We ran HISS on a neutral Zr vacancy in LaZrGe (I4/mmm) (30-atom cell) and found that its density of states within about 0.4 eV of the Fermi level is 0.922 states/eV per atom.

When CoCr₃Nb₂ (R3̄m) is calculated with HSE, the density of states within about 0.4 eV of the Fermi level is 0.793 states/eV per atom.